GGA-PBEsol run on AgLaPtAu (R3m, rhombohedral) finished: near-Fermi-level density of states (DOS, window half-width ≈ 0.2 eV) = 0.366 states/eV per atom, average vF = 5.982 10⁵ m/s, Voigt–Reuss–Hill shear modulus = 27.70 GPa, E_Hill = 75.83 GPa, elastic stiffness coefficient c11 = 153.6 GPa, elastic stiffness coefficient c12 = 92.50 GPa
LAK run on Au2Cu2SnSb (I4mm) finished: near-Fermi-level density of states (DOS, window half-width ≈ 0.2 eV) = 0.284 states/eV per atom
DFT-LDA run on Hf3TaCN3 (Immm, orthorhombic) finished: near-Fermi-level density of states (DOS, window half-width ≈ 0.2 eV) = 0.285 states/eV per atom
DFT-LDA run on TaRh (P4/mmm), on the lattice of VRh finished: near-Fermi-level density of states (DOS, window half-width ≈ 0.2 eV) = 0.598 states/eV per atom, average vF = 7.799 10⁵ m/s